Simulation summary

## single oxygen vacancy with an added NH unit near the amorphous HfO₂/amorphous In₂O₃ heterointerface, 1.0 Å into the amorphous HfO2 from interface 1
DFT-r2SCAN results
remark: one site in one model; the passivant doesn't stay bonded at the defect; its depth differs with its charge; the same calculation in HSE06 missed its lab check
ε(+4/+3) − E_VBM, a-In₂O₃: 0.52 eV
ε(+3/+1) − E_VBM, a-In₂O₃: 0.69 eV